[TASK on r2SCAN geometries] Zn2SnO4 (P4122) with Ge on 6.25% of the Zn sites (1.5×10²¹ cm⁻³), periodic array of neutral dopants, site beside 4 O, at the undoped r2SCAN lattice, site symmetry 2, no spin-orbit coupling (remark: not checked against measurements; another form is close in energy, and other methods may prefer it): computed mean energy of the impurity band in the gap (above the valence band edge) = 2.01 eV, computed bottom of the impurity band in the gap (above the valence band edge) = 1.65 eV, computed top of the impurity band in the gap (above the valence band edge) = 2.08 eV, filling of the impurity band in the gap = 100 %, share on Ge of the impurity band in the gap = 30 %, share on Ge's neighbors of the impurity band in the gap = 47 %